First-principles data

Calculations on the surface reaction (CH₃)₃CNH₂(ad) → CH₃C(CH₂)(CH₃)NH₂(ad) + H(ad) on ethylbenzene-modified Mo(110) (1.7 molecules nm⁻²) (1.75 nm² cell, PhEt: ethylbenzene) with harmonic transition-state theory on r²SCAN+rVV10//rev-vdW-DF2 (remark: the same calculation in rev-vdW-DF2 missed its lab check on clean surfaces' barriers; the layer rearranges into a higher form than its reference, and a lower one may exist; the search may have missed a lower arrangement of the layer; any barrier to entering the layer is left out; may be too fast, as any rise to the separated fragments isn't counted) yield a log10 of the reactive sticking coefficient at 300 °C, neglecting site blocking by the layer of -1.2.
Calculations on the reaction Ru(hfac)2(CO)2* → Ru(CF3C(O)CC(CF3)O)(hfac)(CO)2* + H* on Ru(0001) precovered with 13.2 Al per nm² (1.59 nm² cell, hfac: hexafluoroacetylacetonate) with harmonic transition-state theory on RPBE//rev-vdW-DF2 (remark: the barrier may be too high, as the path starts above the reactants' lowest state; the surface itself rearranges; the layer rearranges into a higher form than its reference, and a lower one may exist; the search may have missed a lower arrangement of the layer; may be too fast, as any rise to the separated fragments isn't counted) yield a log10 of the probability of reaction per surface impingement from the gas at 300 °C of -23.7.